Computed values

crystal  space group  case  theory  ML force field W_adh for the interface with Cu(001) (MLFF-optimised structure, not re-optimised by DFT) [J/m^2]
Al9Co4Er11  Cmmm  partner: Cu(001), face: (0 1 0)  a learned potential, on a structure that it relaxed and DFT didn't  0.99